crystal	space group	case	theory	energy above the competing-phase mixture (RPBE) [meV/atom]
Y3Se3S	I4_132	compare: mixture	RPBE against the same mixture relaxed again	32
C49 hafnium disilicide	-	compare: mixture	RPBE against the same mixture relaxed again	-4
Y3Ni4Zn2	Amm2	compare: mixture	RPBE against the same mixture relaxed again	36
calcium mercury oxide CaHgO2	R-3m	compare: mixture	RPBE against the same mixture relaxed again	-133